DFT results

According to r²SCAN, an O atom (bonded to 1 Ga and 2 Zn; 3.21 Å from the defect) at an O vacancy holding one H (charge -1; as H on metal; the missing O was bonded to 2 In and 1 Ga; nearest metals In at 1.9 Å, Ga at 1.9 Å, In at 2.1 Å, Zn at 3.9 Å and Zn at 3.9 Å) in amorphous InGaZnO4 of low density (5.53 g/cm³) (remark: such values missed their lab check; a learned potential made the glass; metals trap two of the electrons, and in HSE06 such forms are almost never as stable as charge +1) has a quadrupole coupling C_Q of ¹⁷O of -4.54 MHz and a field-gradient asymmetry η of 0.83.